| compound | space group | case | method | remark | result |
|---|---|---|---|---|---|
| tetragonal AgPd3S4 | P4_2/m | neutral point defect v_{S} | r2SCAN meta-GGA | - | vacancy-induced change in total magnetic moment 0.00 μB |
| magnesium scandium selenide spinel | - | - | the study of doping limits (r²SCAN, against HSE06's band edges) | - | E_CBM − E_pin for n-type doping -0.34 eV; lowest Fermi level attainable by p-type doping, referenced to the VBM -0.02 eV |
| (0001) rhombohedral BaSrCuSi surface | R3m | - | GGA-PBEsol | - | surface formation energy 0.3 J m⁻² |
| monoclinic CrP3O9 (chromium(III) metaphosphate) | Cc | (001) face | r²SCAN+U+rVV10 | may be polar | surface formation energy 1.3 J m⁻² |
| cubic Pr3AlN | Pm-3m | - | r2SCAN meta-GGA | - | D_calc 6.00 g/cm³; E_compound − E_competing phases -55 meV/atom; DOS(EF) 0.36 per eV per atom |
| (100) triclinic Zn7FeTa16N32 surface | P1 | - | r2SCAN meta-GGA | - | surface formation energy 1.5 J m⁻² |
| C-type thulium pyrosilicate | - | - | HSE06 hybrid DFT | - | E_f -3.4 eV per atom |
| monoclinic Mg2Te3O8 | C2/c | - | r²SCAN for the defects, against the other code's G0W0 band edges | - | p-type Fermi-level pinning energy relative to the G₀W₀ valence band maximum 1.79 eV; E_CBM(G0W0) − EF at the n-type doping limit 1.39 eV |
| triclinic In7GeV8O28 | P1 | - | r²SCAN+U | - | D_calc 4.95 g/cm³; E_compound − E_competing phases 56 meV/atom |
| Y3Cu2Ga | Cmcm | - | r2SCAN meta-GGA | the magnetic order is undecided | largest local moment 0.08 μB; magnetization 0.05 T; modulus of the electron spin polarization P(EF) 2 % |
| orthorhombic Y2MoO6 | P2_12_12_1 | - | r²SCAN, quasi-harmonic to first order | - | average linear CTE at 300 K (r2SCAN) 9.0 10⁻⁶/K; average linear thermal expansion coefficient from 300 to 1000 K calculated with r2SCAN 10.2 10⁻⁶/K; mode-averaged Grüneisen parameter at 300 K calculated with the r²SCAN functional 1.45; αV BT (300 K, r²SCAN) 3.54 MPa/K |
| (20-1) monoclinic Hf2CoAs surface | P2_1/m | - | r2SCAN meta-GGA | - | surface formation energy 1.8 J m⁻² |
| cubic SbS7F48 | Im-3m | - | rev-vdW-DF2 | - | D_calc 2.43 g/cm³; E_compound − E_competing phases 21 meV/atom; DOS(EF) 0.42 per eV per atom |
| monoclinic Al7BN8 | Cm | - | the study of doping limits (r²SCAN, against HSE06's band edges) | - | E_CBM − E_pin for n-type doping 0.97 eV |
| (110) tetragonal MgAs2 surface | I4_122 | - | r2SCAN meta-GGA | - | surface formation energy 0.6 J m⁻² |
| CaIn2P2 | P63/mmc | - | r²SCAN+rVV10 | - | modulus of elasticity in shear 40 GPa; elastic modulus (E) 99 GPa |
| trigonal Pt2Ga2Al | P-3m1 | point defect O_{i} | r2SCAN meta-GGA | - | interstitial oxygen binding energy 0.80 eV; partial atomic volume of a single added O atom 7.9 Å3; M_tot(host cell + one O atom) − M_tot(host cell) 0.00 μB |
| triclinic Ag2S2O7 (silver(I) disulfate) | P-1 | - | HSE06 hybrid DFT | - | computed smallest direct gap 4.71 eV |
| Ba3Nb4O12 | Im-3m | - | r2SCAN meta-GGA | - | D_calc 6.09 g/cm³; E_compound − E_competing phases 11 meV/atom; cohesive energy Ec 6.58 eV per atom; DOS(EF) 0.20 per eV per atom |
| monoclinic K2Ga4O7 | P2_1/c | - | r²SCAN+rVV10 | - | computed smallest direct gap 3.26 eV |
| naldrettite (Pd2Sb) | - | - | GGA-PBEsol | - | bulk modulus 152 GPa |
| gadolinium orthoaluminate perovskite | - | ion: O, by: vacancy, directions: 3 | r²SCAN (on a learned potential's structures, which DFT didn't relax again where its forces were small, with any size correction from that potential's own relaxations) | here with no correction for the supercell's size | oxygen vacancy migration energy for three-dimensional diffusion 0.62 eV |
| (130) orthorhombic Tl2PbSb surface | Pbcm | - | r²SCAN+rVV10 | - | vacuum work function 3.8 eV |
| monoclinic LaBi3Ti3O12 | Pc | - | r²SCAN+rVV10 | - | net magnetic moment μ 0.0 μ_B/atom |